At the DFT-PBEsol level, the neutral Zn vacancy (V<sub>Zn</sub>) (site 1 of 2) in trigonal MgZnO<sub>2</sub> (P3m1, #156) (32-atom host supercell) (remark: doubtful: the moment doesn't fit the electron count, so bands are partly filled on this k-mesh) shows a net μ<sub>spin</sub> per cell of 1.852 μ_B and a largest on-site spin moment of 0.324 μ_B.